Compound	Case	Method	Remark	Activation barrier (from the adsorbed state) [eV]	Transition-state energy (relative to the separated reactants) [eV]	Reverse barrier [eV]
α-cristobalite SiO₂(101) surface with a single-silanol density of 4.9 nm⁻²	reaction O-MoOCl3* + H2O → O-MoCl3(OH)2* (addition across a double bond; following O-H* + MoOCl4 → O-MoOCl3* + HCl; the grafted Mo is bonded to one O of the surface), cell cross-section 1.63 nm² parallel to the surface	RPBE//r2SCAN+rVV10	not checked against measurements; a higher saddle may lie on the way	1.64	1.15	0.54
H-terminated Si(001)-2×1 (except at the reaction site)	reaction AlCl3(g) → AlCl2* + Cl* (dissociative adsorption) at the two atoms of one dimer (bare Si and bare Si), calculated in a cell of 2.36 square nanometers	RPBE//r2SCAN+rVV10	r2SCAN+rVV10 missed its lab check on barriers; the saddle may be that of another motion	0.07	-1.39	-0.01